{"compound": "K6(XeO6)(O2)", "space_group": "#2", "method": "r2SCAN with independent particles and G0W0's gap, where absorption reaches 1 per μm", "optical absorption edge taken at α = 1 μm⁻¹ [eV]": 4.00}
{"compound": "Ge19S22", "space_group": "#38", "method": "r2SCAN+D4 with independent particles and HSE06's gap, where absorption reaches 1 per μm", "remark": "by direct transitions alone, 0.11 eV above the indirect gap", "optical absorption edge taken at α = 1 μm⁻¹ [eV]": 1.52}
{"compound": "Li12B2P3O4(PO4)3", "space_group": "#4", "method": "r2SCAN with independent particles and HSE06's gap, where absorption reaches 1 per μm", "remark": "by direct transitions alone, 0.66 eV above the indirect gap", "optical absorption edge taken at α = 1 μm⁻¹ [eV]": 2.60}
{"compound": "Sc3VO6", "space_group": "#148", "method": "r2SCAN+U with independent particles and r2SCAN+U's gap, where absorption reaches 1 per μm", "remark": "by direct transitions alone, 0.21 eV above the indirect gap", "optical absorption edge taken at α = 1 μm⁻¹ [eV]": 1.60}
{"compound": "MgBeTi2V2O8", "space_group": "#36", "method": "r2SCAN+U with independent particles and r2SCAN+U's gap, where absorption reaches 1 per μm", "optical absorption edge taken at α = 1 μm⁻¹ [eV]": 1.01}
{"compound": "LaDyTi2O5S2", "space_group": "#107", "system": "gap: HSE06, wavelength: 589, thickness: 500", "method": "r2SCAN with independent particles and HSE06's gap, where absorption reaches 1 per μm", "remark": "0.91 eV above the gap", "optical absorption edge taken at α = 1 μm⁻¹ [eV]": 2.79}
{"compound": "SrTa2Si4O14", "space_group": "#8", "system": "gap: HSE06, wavelength: 589, thickness: 500", "method": "r2SCAN with independent particles and HSE06's gap, where absorption reaches 1 per μm", "optical absorption edge taken at α = 1 μm⁻¹ [eV]": 5.56}
{"compound": "YZr2Pt2AuSb4", "space_group": "#122", "method": "r2SCAN with independent particles and HSE06's gap, where absorption reaches 1 per μm", "remark": "by direct transitions alone, 0.37 eV above the indirect gap", "optical absorption edge taken at α = 1 μm⁻¹ [eV]": 1.10}
{"compound": "delafossite CuFeO2", "space_group": "R-3m", "system": "gap: HSE06, wavelength: 589, thickness: 30", "method": "r2SCAN+U with independent particles and HSE06's gap, where absorption reaches 1 per μm", "remark": "by direct transitions alone, 0.20 eV above the indirect gap", "optical absorption edge taken at α = 1 μm⁻¹ [eV]": 1.89}
{"compound": "Li6Zn2In4Ga8Se12S5", "space_group": "P-3m1", "method": "r2SCAN with independent particles and HSE06's gap, where absorption reaches 1 per μm", "remark": "0.50 eV above the gap", "optical absorption edge taken at α = 1 μm⁻¹ [eV]": 1.77}
{"compound": "NaGa3Se5", "space_group": "P21/c", "method": "an independent-particle absorption spectrum (r2SCAN+rVV10, shifted to HSE06's gap)", "remark": "0.56 eV above the gap", "optical absorption edge taken at α = 1 μm⁻¹ [eV]": 3.22}
{"compound": "Mo4SiO8", "space_group": "#216", "system": "gap: own, wavelength: 589, thickness: 500", "method": "r2SCAN with independent particles and r2SCANh's gap, where absorption reaches 1 per μm", "remark": "by direct transitions alone, 0.30 eV above the indirect gap", "optical absorption edge taken at α = 1 μm⁻¹ [eV]": 2.14}